{"compound": "electron-impact ion-pair formation from gas-phase SiFBr giving SiF⁺ and Br⁻", "method": "B2GP-PLYP-D3(BJ)//ωB97X-D3(BJ)", "remark": "not checked against measurements", "thermochemical threshold at 0 K [eV]": 7.97}
{"compound": "gas-phase dissociative electron attachment e⁻ + TaEtCl → TaEt + Cl⁻", "method": "r2SCAN-D4//ωB97X-D3(BJ)", "remark": "not checked against measurements; a ground state's spin is unsure", "thermochemical threshold at 0 K [eV]": 1.90}
{"compound": "the gas-phase dissociative electron attachment e⁻ + Si(OH)(OtBu)3 → Si(OH)(OtBu)2⁻ + OtBu", "method": "r2SCAN-D4//ωB97X-D3(BJ)", "remark": "not checked against measurements", "thermochemical threshold at 0 K [eV]": 3.97}
{"compound": "the gas-phase dissociative ionization e⁻ + MoCl(CO)3 → MoCl(CO)2⁺ + CO + 2 e⁻", "method": "CCSD(T)//ωB97X-D3(BJ)", "remark": "not checked against measurements; a ground state's spin is unsure", "thermochemical threshold at 0 K [eV]": 9.77}
{"compound": "the gas-phase ion-pair formation e⁻ + InCl2(dmae) → InCl(dmae)⁺ + Cl⁻ + e⁻", "system": "dmae: 2-dimethylaminoethoxo", "method": "ωB97M-V//ωB97X-D3(BJ)", "remark": "not checked against measurements", "thermochemical threshold at 0 K [eV]": 7.01}
{"compound": "gas-phase DEA reaction PClBr₂ + e⁻ → PBr₂ + Cl⁻", "method": "ωB97M-V//ωB97X-D3(BJ)", "remark": "not checked against measurements", "thermochemical threshold at 0 K [eV]": -0.32}
{"compound": "gas-phase dissociative electron attachment e⁻ + nBuSH → nBu⁻ + SH", "system": "parent molecule: 1-butanethiol", "method": "B2GP-PLYP-D3(BJ)//ωB97X-D3(BJ)", "remark": "not checked against measurements", "thermochemical threshold at 0 K [eV]": 3.16}
{"compound": "reaction TaF₅(PH₃)(g) + e⁻ → TaF₅⁻(g) + PH₃(g)", "method": "B2GP-PLYP-D3(BJ)//ωB97X-D3(BJ)", "remark": "not checked against measurements", "thermochemical threshold at 0 K [eV]": -0.42}